DFT results

| Compound | System | Functional | Remark | N···H distance for the cleaved bond in the product [Å] | Mayer bond index for the cleaved N-H bond in the product | Length of the new iridium–nitrogen bond in the reaction product [Å] | Ir–N Mayer bond order in the product (new bond) | Length of the new iridium–hydrogen bond in the reaction product [Å] | Ir–H Mayer bond order in the product (new bond) |
|---|---|---|---|---|---|---|---|---|---|
| the gas-phase oxidative addition Ir(acac)(cod) + NH3 → IrH(acac)(NH2)(cod) | acac: acetylacetonate, cod: 1,5-cyclooctadiene | ωB97X-D3(BJ) | a species has a lower, rearranged form | 2.47 | 0.00 | 2.02 | 0.94 | 1.56 | 0.88 |